Compound; Symmetry; Case; Method; Remark; Result
PdTeI2; P21/m, No. 11; -; LDA; doubtful: this method may have relaxed the cell to another structure than the given one; calculated energy band gap 0.0 eV
Li2GeCl4; I4/mmm; on the lattice of Li2GeBr4; r2SCAN+rVV10; -; hole effective mass (harmonic mean over directions) 0.288 m₀